Calculations on GeSSe [P21/c] with rVV10 yield a volume of 26.3 Å³/atom.
With PBEsol, we obtain for Hf2PdIr [Fm-3m] a lowest optical phonon at the zone centre (negative if imaginary) of 68.45 cm⁻¹.
Calculations on InGaZnO4 (IGZO) [No. 160] (-4.5% uniaxial strain along [11-20]) with PBEsol (remark: without LO-TO splitting) yield a highest zone-center phonon frequency of 628 cm-1.
With r2SCAN+rVV10, we obtain for Mg2Cd3SeTe4 [R3m] (+2.4% biaxial strain in the (10-10) plane) a volume of 33.5 Å³/atom.
Calculations on Al1 B8 In2 Ta1 [No. 191] with r2SCAN+SOC yield a density of states within about 0.4 eV of the Fermi level of 0.251 states/eV per atom.
With MACE-MPA-0 (machine-learned potential), we obtain for Bi1 Cd2 Ga1 O6 [No. 146] (remark: without LO-TO splitting) a highest zone-center phonon frequency of 577 cm-1.
Calculations on Cs2MgI2Cl2 [I4/mmm] (-2.25% uniaxial strain along [100]) with HSE06 yield a calculated smallest direct gap of 4.476 eV, an energy relative to the unstrained cell of 1.095 meV/atom and a uniaxial stress, positive in tension of -0.417 GPa.
With r²SCAN, we obtain for Pb3 Si2 Sn3 [No. 156] (-0.5% biaxial strain in the (0001) plane) a strain normal to the (0001) plane of 0.348 %.
Calculations on As2 Cs1 Mg4 P1 [No. 123] (+1% biaxial strain in the (100) plane) with r²SCAN yield a static dielectric constant of 12.7.
With LAK, we obtain for Al1 Cr1 Ni1 Ti1 [No. 216] (+2.4% uniaxial strain along [001]) a net magnetic moment of 1.25 μB/atom.
Calculations on TiNbCN [Pmma] with PBEsol yield a bulk modulus of 304 GPa.
With PBEsol, we obtain for AuGaSTe [Cc] a mean electronic relative permittivity of 10.67 and a long-wavelength refractive index (mean over directions) of 3.266.
Calculations on L21 TiCo2Ge (+2% biaxial strain in the (110) plane, other dimensions held) with r²SCAN yield a mean distance to the nearest neighbour of 2.529 Å, a shortest distance from Ge to its first shell of neighbours of 2.528 Å and a longest distance from Ge to its first shell of neighbours of 2.565 Å.
Calculations on Ag1 Li2 S4 Sb1 [No. 121] (on the lattice of Li2AgAsS4) with HSE06 yield a calculated band gap of 2.68 eV.
With PBEsol, we obtain for Al1 Ga1 Te3 [No. 9] a density of 5.144 g/cm³, a mean distance to the nearest neighbour of 2.596 Å, a lattice constant a of 7.286 Å, a lattice constant b of 12.47 Å, a lattice constant c of 7.283 Å and a β of the conventional cell of 110.6 °.
Calculations on Bi1 S3 Sc1 [No. 161] (+1.6% uniaxial strain along [1-100], other dimensions held) with r²SCAN yield a lowest optical phonon at the zone centre (negative if imaginary) of 44.00 cm⁻¹.
Calculations on InGa2Al3P6 [P-4m2] with GFN1-xTB (tight binding) yield a lowest optical phonon at the zone centre (negative if imaginary) of 51.77 cm⁻¹.
Calculations on Hg1 K1 Rb1 Te1 [No. 216] with WC yield a lowest optical phonon at the zone centre (negative if imaginary) of 35.76 cm⁻¹.
Calculations on Al1 Ga3 N2 P2 [No. 35] with r²SCAN yield a lattice constant a of 7.017 Å, a lattice constant b of 7.056 Å, a lattice constant c of 4.940 Å, a density of 4.428 g/cm³, a mean distance to the nearest neighbour of 2.073 Å and a mean distance from P to its 4 nearest neighbours of 2.286 Å.
Calculations on Al2 Fe7 [No. 164] with r2SCAN-L yield a net magnetic moment of 1.77 μB/atom.
Calculations on Ga1 Nb2 [No. 139] with MS-PBEl yield a density of states within about 0.2 eV of the Fermi level of 0.966 states/eV per atom and a mean Fermi velocity of 2.833 10⁵ m/s.
Calculations on Pb5 S5 Te1 Zn1 [No. 8] with PBEsol yield a formation energy of -0.50 eV/atom.
Calculations on P2S3 (diphosphorus trisulfide) [No. 14] (on the lattice of As2S3) with r2SCAN+D3(BJ) yield a mean distance to the nearest neighbour of 2.149 Å and a mean distance from the P site to its 3 nearest neighbours of 2.162 Å.
Calculations on B1 Hf1 Rh3 [No. 221] with mBEEF yield a calculated band gap of 0.00 eV.
Calculations on Ta4WRe [P4/mmm] with r²SCAN yield a density of 17.83 g/cm³, a mean distance to the nearest neighbour of 2.768 Å, a lattice constant a of 3.216 Å, a lattice constant c of 9.845 Å and a mean distance from the Re site to its 8 nearest neighbours of 2.760 Å.
Calculations on La2 Nb1 Se8 Ta1 [No. 5] with r²SCAN yield a volume of 26.9 Å³/atom.
Calculations on In7 P5 Sb2 [No. 160] with HSE06 yield a formation energy of -0.25 eV/atom.
With LDA, we obtain for La2InFeO6 [R-3] (remark: not the ground state; doubtful) a mean electron effective mass of 3.82 m_e.
With PET-MAD-S 1.6 (machine-learned potential), we obtain for W3Ge5As [C2] (remark: without LO-TO splitting) a highest zone-center phonon frequency of 260 cm-1.
With LDA, we obtain for H2 Hf1 Te1 [No. 160] a bulk modulus of 107 GPa.
Calculations on Co1 F6 Mo1 [No. 148] with r²SCAN (remark: not the ground state; doubtful: the run may have ended in a false, metastable or unconverged electronic or spin state) yield a lowest optical phonon at the zone centre (negative if imaginary) of -45.25 cm⁻¹.
With HSE06, we obtain for CdSiP2 [I-42d] (-1% biaxial strain in the (100) plane) a calculated band gap of 1.93 eV. As measured, unstrained CdSiP2 (I-42d) has a band gap of 2.2 eV.